tetragonal ZnSnAs2(100)/cubic CuI(100) interface, lattice match 2 / r²SCAN+rVV10 with dielectric-dependent hybrid r²SCAN band edges (remark: not checked against measurements) / valence offset (film less substrate): 0.22 eV / conduction offset (film less substrate): -2.09 eV
monoclinic La2Si2O7(011)/tetragonal SrWO4(001) interface / r²SCAN+rVV10 with HSE06 band edges / valence offset (film less substrate): 0.04 eV / conduction offset (film less substrate): 1.04 eV
F-43m CdS(100) on Pa-3 RuS2(100) / r²SCAN+rVV10 with HSE06 band edges / valence offset (film less substrate): -0.88 eV / conduction offset (film less substrate): -0.52 eV
cubic IrP3(110)/cubic Li2S(110) interface / r²SCAN+rVV10 with HSE06 band edges / valence offset (film less substrate): 3.11 eV / conduction offset (film less substrate): -0.52 eV
orthorhombic MgSiN2(010)/tetragonal CuInSe2(101) interface / r²SCAN+rVV10 with HSE06 band edges / valence offset (film less substrate): -1.41 eV / conduction offset (film less substrate): 3.44 eV
I-42d ZnSnAs2(101) on I-42d ZnSnP2(101), fit 3 / r²SCAN+rVV10 with dielectric-dependent hybrid r²SCAN band edges (remark: not checked against measurements) / valence offset (film less substrate): 0.44 eV / conduction offset (film less substrate): -0.71 eV
monoclinic Ga2Se3(010)/cubic Mg2Si(110) interface / r²SCAN+rVV10 with HSE06 band edges / valence offset (film less substrate): -1.07 eV / conduction offset (film less substrate): 0.44 eV
cubic InAs(110)/cubic CdSe(110) interface / r²SCAN+rVV10 with HSE06 band edges / valence offset (film less substrate): 0.81 eV